Simulation summary

monoclinic hafnium oxide (space group P2₁/c, #14), point defect As_O, on O bonded to 3 Hf at 2.08 Å on average, magnetization 1 μB per cell at charge +2 and 0 μB per cell at charge +1, not the lowest-energy form at charge +1 / HISS (remark: it has rearranged away from the named sites; one charge is never the lowest (negative U); the host also self-traps holes; such values missed their lab check) / PL FWHM (0 K, hole capture, initial charge +1) 0.51 eV